| Compound | Space group | Theory | Result |
|---|---|---|---|
| Sr2Ni3CuGe4 | P-4m2 | r²SCAN | Re(ε) at 633 nm -7.3; imaginary part of the dielectric function at 633 nm 9.8 |
| BaNi6B4 | P-3m1 | r²SCAN | average atomic basin volume of barium from Bader analysis 24.4 Å³; average atomic basin volume of nickel from Bader analysis 12.7 Å³; average atomic basin volume of boron from Bader analysis 8.6 Å³ |
| TiMo(PO4)3 | R3c | r2SCAN+U shifted to the HSE06 gap | computed excess of the optical onset over the energy gap 0.11 eV; direct absorption onset at α = 10 μm⁻¹ 3.17 eV; direct absorption coefficient at 589 nm 0.00 per μm; ideal solar cell efficiency η (thickness L = 0.5 μm, direct absorption) 8.4 % |
| Nb3Ni4As4 | Pm | r²SCAN | Nb-4d N(EF) per eV per Nb atom 1.02; Ni-3d N(EF) per eV per Ni atom 0.55; As-4s N(EF) per eV per As atom 0.017; As-4p N(EF) per eV per As atom 0.18 |
| CoPdSn4 | P4/mmm | r²SCAN | average atomic basin volume of cobalt from Bader analysis 15.1 Å³; average atomic basin volume of palladium from Bader analysis 20.7 Å³; average atomic basin volume of tin from Bader analysis 22.4 Å³ |
| ThH2Po | Pmmn | r²SCAN | average volume per atom 17.6 Å^3/atom |
| Co3Ni | P21/m | r²SCAN | average volume per atom 10.6 Å^3/atom |
| Ra2AcUO6 | Fm-3m | HSE06 | maximum absolute local magnetic moment on U (atomic-sphere integration) 0.88 μB |
| Ti2VIr | P4/mmm | r²SCAN | Re(ε) at 633 nm 0.60; imaginary part of the dielectric function at 633 nm 24 |
| RbBi(SeO4)2 | R-3 | r2SCAN shifted to the HSE06 gap + SOC | long-wavelength refractive index 1.83; optical permittivity ε_opt 3.36; n(589 nm) 1.88; long-wavelength refractive-index anisotropy 0.025; optical anisotropy Δn (589 nm) 0.028; reciprocal dispersive power 25 |
| HfRh6Ge3P | P-6m2 | r²SCAN | density of states at the Fermi energy 0.46 per eV per atom |
| NiGe64 | R-3m | r²SCAN | avg. Bader charge (Ni) -0.06 e; avg. Bader charge (Ge) 0.00 e |